MnMg4O5 (space group R-3m), +1.6% [0001] uniaxial strain, lateral dimensions fixed; PBE+U; largest spin moment on one atom: 4.531 μB
Mn4Se3Te (space group Pmm2), -3.6% [100] uniaxial strain, lateral dimensions fixed; GGA-PBE; largest spin moment on one atom: 3.866 μB; energy relative to the unstrained cell: 8.966 meV/atom; uniaxial stress, positive in tension: -3.610 GPa